Computed values

With G0W0@ωB97X-D3(BJ)//ωB97X-D3(BJ), we obtain for gaseous NiCl2(C2H4) (name: dichloro(ethylene)nickel) (remark: not checked against measurements) a binding energy of occupied level 31 (counted from the highest, with levels of like energy grouped) of 26.3 eV.

Calculations on gaseous AlMe(hfac) (name: (hexafluoroacetylacetonato)(methyl)aluminium) with G0W0@ωB97X-D3(BJ)//ωB97X-D3(BJ) (remark: not checked against measurements) yield a binding energy of occupied level 31 (counted from the highest, with levels of like energy grouped) of 32.1 eV, a binding energy of occupied level 32 (counted from the highest, with levels of like energy grouped) of 32.7 eV, a binding energy of occupied level 33 (counted from the highest, with levels of like energy grouped) of 37.9 eV and a binding energy of occupied level 34 (counted from the highest, with levels of like energy grouped) of 40.6 eV.